[r2SCAN + spin-orbit coupling] FeMnRuSi (F4̄3m): anisotropy constant K = 0.89 MJ/m³, magnetic anisotropy ΔE = 0.13 meV per magnetic atom
[r2SCAN+rVV10] Bi₄NiPt (P2/m): EFG Vzz (Pt) = -6.12 ×10²¹ V/m², EFG asymmetry parameter η at the Pt site = 0.51
[r2SCAN] FePtZr₄ (P4/mcc): EFG Vzz (Pt) = -17.7 ×10²¹ V/m², EFG asymmetry parameter η at the Pt site = 0.00
[r2SCAN+rVV10] Ba₃PS (P2₁/m): Ba–S nearest-neighbor distance = 3.12 Å, Ba–P nearest-neighbor distance = 3.15 Å